compound, space group, case, method, result, experiment
(010) MgCdZn2O4 surface, "Amm2, No. 38", 4.0 Å film, HSEsol, theoretical band gap 0.00 eV, -
NiRu, P4/mmm, "(101) surface, 12.7 Å film", AM05, density of states within about 0.2 eV of the Fermi level 1.572 states/eV per atom, -
Co, "Cmcm, No. 63", -, PBE, lattice constant a 2.492 Å; lattice constant b 4.311 Å; lattice constant c 4.025 Å; density 9.052 g/cm³; mean distance to the nearest neighbour 2.473 Å; mean distance from Co to its 12 nearest neighbours 2.482 Å, "Co (α, hexagonal, P63/mmc): density = 8.9 g/cm³"
(110) Fe2PtPd surface, "Pmmm, No. 47", 6.5 Å film, PBE, density of states within about 0.2 eV of the Fermi level 0.846 states/eV per atom; largest spin moment on one atom 3.041 μB, -
ZrTi3O8, "C222, No. 21", "O-site Br (Br_O) (site 2 of 3), 1 in 24", PBE, lattice constant a 5.553 Å; lattice constant b 10.08 Å; lattice constant c 5.568 Å; mean distance from the doped site to its 3 nearest neighbours 2.553 Å; change in volume per atom 4.332 %, -
(11-20) LaY2LuO6 surface, "P3m1, No. 156", 5.5 Å film, r2SCAN, ionization potential 4.16 eV, -
defect chalcopyrite CdAl2Te4, "I-4, No. 82", -, LDA, volume 31.0 Å³ per atom, -
Si2GeO6, "C222, No. 21", -, HSE06@PBE, theoretical band gap 6.57 eV, -
rhombohedral BiFeO3, "R3c, No. 161", "neutral Fe vacancy (V_Fe), 40-atom cell", r2SCAN, mean outward shift of the defect site's first shell of neighbours 0.180 Å; largest shift of a host atom 0.270 Å, -
α-Ti2O3, -, "Ti-site Sn (Sn_Ti), 6.25% Sn", GFN1-xTB (tight binding), density of states within about 0.4 eV of the Fermi level 1.272 states/eV per atom, -
Ga3AlN4, "Pm, No. 6", -, PBEsol, theoretical band gap 2.38 eV, "Al0.25Ga0.75N (alloy, amorphous): optical gap = 4.1 eV (film, from transmission cutoff near 300 nm, UV-visible transmission)"
LiRuZn2, "Fm-3m, No. 225", "neutral Zn vacancy (V_Zn), 32-atom cell", r2SCAN, density of states within about 0.4 eV of the Fermi level 0.530 states/eV per atom, -